Computed values

Na11Sb3S16 [P1] by r²SCAN -> volume 25.2 Å³/atom
ZnGeI2Br4 [C2/c] by r²SCAN -> volume 41.9 Å³/atom
Ba8Au9Bi9 [P63mc] by r²SCAN -> volume 34.3 Å³/atom
Cs2NiSiTe4 [C2/c] by r²SCAN+rVV10 -> volume 38.2 Å³/atom